{"compound": "Sc3Au2In", "space_group": "P4/mmm", "method": "OFR2", "atomic volume [A^3/atom]": 20.0}
{"compound": "CaMgAg2Au3", "space_group": "C2", "method": "DFT (r2SCAN)", "atomic volume [A^3/atom]": 19.5}